## NiMo7 (space group Im-3m, No. 229)
HSE06 results
mean density of states in a window of roughly ±0.4 eV centred on E_F: 0.559 states/eV per atom

## GaRuMg2 (space group P6_3/mmc, No. 194), (10-10) surface plane, 7.5 Å thick film
r2SCAN results
electron work function: 3.45 eV

## Al2InPSb2 (space group P3m1, No. 156)
PET-MAD-S 1.6 (machine-learned potential) results
remark: without LO-TO splitting
maximum zone-center phonon frequency (no LO-TO splitting): 356 cm⁻¹

## GaPdNb (space group I4mm, No. 107), (110) surface plane, 12.3 Å thick film
r2SCAN results
electron work function: 4.29 eV

## In8P4As3Sb (space group Cm, No. 8), Cd_In (site 7 of 8), substituted fraction x = 1/16
PET-OMat-S+D3(BJ) (machine-learned potential) results
energy of substitution: 0.54 eV

## Zn4La (space group Cmcm, No. 63), (110) surface plane, 15.9 Å thick film
HISS results
mean density of states in a window of roughly ±0.2 eV centred on E_F: 0.444 states/eV per atom

## Zr2ScBa3O9 (space group P-3m1, No. 164), Va_O (q = 0) (next to 2 Zr), 30-atom cell, chemical potentials of the pure elements
PBEsol results
formation energy: 0.56 eV

## SnNi8As2 (space group P-1, No. 2), (001) surface plane, 12.0 Å thick film
HSE12s results
electron work function: 4.97 eV

## CuY2La (space group P4/mmm, No. 123), (110) surface plane, 9.9 Å thick film
r2SCAN results
mean density of states in a window of roughly ±0.2 eV centred on E_F: 1.151 states/eV per atom

## chalcopyrite zinc germanium nitride, (110) surface plane, 6.4 Å thick film
HSE06 results
electron affinity (EA): 3.83 eV

## AlPtCaBa (space group R3m, No. 160), La_Ba, substituted fraction x = 1/7
r2SCAN results
energy of substitution: -0.19 eV

## Ag5Pt (space group P-62m, No. 189), (10-10) surface plane, 12.8 Å thick film
r2SCAN results
mean density of states in a window of roughly ±0.2 eV centred on E_F: 0.276 states/eV per atom

## NaSe (space group P63/mmc), (11-20) surface, 7.0 Å film
r2SCAN results
calculated minimum direct band gap: 1.040 eV

## Pt2YMg, (110)-oriented film, t ≈ 7 Å, outermost Mg atoms replaced with Al
rev-vdW-DF2 results
remark: doubtful
electron work function: 3.96 eV

## Nb2HfSi2 (space group P4/mbm, No. 127), (101) surface plane, 10.8 Å thick film
HSE06 results
electron work function: 3.61 eV

## nickel(II) chloride (NiCl2) (space group P6_3mc, No. 186), two-dimensional (2D) nanosheet, 1 layer thick
r2SCAN+rVV10+SOC results
IP: 7.26 eV